Computed values

Mg<sub>3</sub>Sn<sub>6</sub>As<sub>8</sub> (P4<sub>3</sub>32) by HSE06 -> calculated bandgap energy 1.36 eV